Calculated properties

optB88-vdW//rev-vdW-DF2 predicts that the reaction Ru(PhEt)(chd)* → Ru(PhEt)* + chd* on Ru(0001) precovered with 3.8 NH per nm² (1.59 nm² cell, PhEt: ethylbenzene, chd: 1,3-cyclohexadiene) (remark: the same calculation in rev-vdW-DF2 missed its lab check on clean surfaces' barriers; the path may rise further; only an estimate, as no saddle converged) has an activation energy from the adsorbed reactant of 1.70 eV and an apparent activation barrier, referenced to the gas-phase reactant of 0.45 eV.
rev-vdW-DF2 predicts that CH3OH(a) → CH3(a) + OH(a) on Mo(321) precovered with 1.2 × 10¹⁴ C6H6/cm² (simulation cell of 1.67 nm² in the surface plane) (remark: this method missed its lab check on clean surfaces' barriers) has an activation energy from the adsorbed reactant of 0.79 eV and a transition-state energy relative to the separately adsorbed products of 3.03 eV.
r2SCAN+rVV10//rev-vdW-DF2 gives RhCl(CO)2(a) → RhCl(CO)(a) + CO(a) on Rh(111) precovered with 5.0 × 10¹⁴ C2H5/cm² (simulation cell of 1.01 nm² in the surface plane) (remark: the same calculation in rev-vdW-DF2 missed its lab check on clean surfaces' barriers; the layer rearranges into a higher form than its reference, and a lower one may exist; the saddle has no imaginary mode on a rigid slab; the slab's lower magnetic state isn't used; the top lies below the separated reactants or products) an activation energy from the adsorbed reactant of -0.01 eV.
optB88-vdW//rev-vdW-DF2 predicts that the reaction Ir(EtCp)(chd)* → Ir(chd)* + (EtCp)* on Ir(111) precovered with 5.6 NH per nm² (1.61 nm² cell, chd: 1,3-cyclohexadiene) (remark: the same calculation in rev-vdW-DF2 missed its lab check on clean surfaces' barriers; the layer rearranges into a lower form than its reference; counts from the reactant's rearranged layer; the top may be too high, as its layer is in a higher form than the reactant's; the search may have missed a lower arrangement of the layer; the path may rise further; only an estimate, as no saddle converged) has an activation energy from the adsorbed reactant of 1.43 eV.